First-principles data

(010)-oriented monoclinic ZrO2 between two (001)-oriented TiN electrodes with O added at an areal density of 5.5 nm⁻², F on O's site (2.0 Å into the monoclinic ZrO2(010) from the electrode's outer plane; nearest its centre are F at 0.0 Å, Ti at 2.1 Å and Zr at 2.1 Å) in a stack; PBEsol on r2SCAN geometries (remark: atoms' shifts narrowly missed their lab check; one small model of the interface); initial-state N 1s binding-energy shift caused by the defect (one atom 2.7 Å from the defect's centre) -0.01 eV; initial-state O 1s binding-energy shift caused by the defect (mean over 2 atoms 2.8 Å from the defect's centre) 0.06 eV; initial-state N 1s binding-energy shift caused by the defect (one atom 2.8 Å from the defect's centre) 0.05 eV; initial-state Ti 2p binding-energy shift caused by the defect (one atom 2.9 Å from the defect's centre) -0.02 eV; initial-state O 1s binding-energy shift caused by the defect (one atom 3.0 Å from the defect's centre) 0.04 eV; initial-state O 1s binding-energy shift caused by the defect (one atom 3.4 Å from the defect's centre) 0.01 eV